| Formula | Symmetry | System | Theory | Result |
|---|---|---|---|---|
| Ag3Ta5 | C2/m | -0.8% biaxial strain parallel to (010) | r2SCAN | d_max from Ta to its first coordination shell 3.423 Å; εzz (z normal to the (010) plane) 0.708 % |
| C8Cr3Hf2Ta3 | P2/m | +4.5% [001] uniaxial strain | PBEsol | d_max from Ta to its first coordination shell 2.238 Å; mean transverse normal strain -1.030 % |
| LaTaO4 | Pbca | -1.2% biaxial strain in the (001) plane | HSE06 | d_max from Ta to its first coordination shell 2.008 Å; εzz (z normal to the (001) plane) 1.274 % |
| sodium octafluorotantalate (Na3TaF8) | C2/c | at p = 6 GPa | r2SCAN | d_max from Ta to its first coordination shell 2.042 Å; volumetric strain -8.626 % |
| Cu4NbRu2Ta | Pmm2 | -1% [001] uniaxial strain | r2SCAN | d_max from Ta to its first coordination shell 2.712 Å; mean transverse normal strain 0.387 % |
| LuTaO4 | Cmc21 | +2% uniaxial strain along [001] | r2SCAN | d_max from Ta to its first coordination shell 2.159 Å; mean transverse normal strain -0.434 % |
| ReS6Se2Ta3 | Imm2 | - | r2SCAN+D3(BJ) | d_max from Ta to its first coordination shell 2.571 Å |
| HfTa2W8 | C2/m | -0.75% uniaxial strain along [001] | r2SCAN | d_max from Ta to its first coordination shell 3.258 Å; mean transverse normal strain 0.243 % |
| Hf3Si4Ta3 | Amm2 | -1% [100] uniaxial strain | r2SCAN | d_max from Ta to its first coordination shell 2.715 Å; mean transverse normal strain 0.275 % |
| Mo5Ta3 | Imm2 | +2% biaxial strain parallel to (100) | r2SCAN | d_max from Ta to its first coordination shell 3.309 Å; εzz (z normal to the (100) plane) -1.293 % |
| D0a Ni3Ta | - | -1.5% biaxial strain parallel to (001) | r2SCAN | d_max from Ta to its first coordination shell 2.633 Å; εzz (z normal to the (001) plane) 1.409 % |
| Rh5Ta3 | Cmmm | +1.2% biaxial strain parallel to (010) | r2SCAN | d_max from Ta to its first coordination shell 3.027 Å; εzz (z normal to the (010) plane) -1.339 % |
| AuRhSb2Ta12 | Pmm2 | -0.8% biaxial strain parallel to (001) | r2SCAN | d_max from Ta to its first coordination shell 3.243 Å; εzz (z normal to the (001) plane) 0.463 % |
| B-ditantalum pentoxide | - | +1.5% [100] uniaxial strain | HSE06 | d_max from Ta to its first coordination shell 2.152 Å; mean transverse normal strain -0.434 % |
| LaLu2O7Ta | Cmcm | - | r2SCAN | d_max from Ta to its first coordination shell 2.005 Å |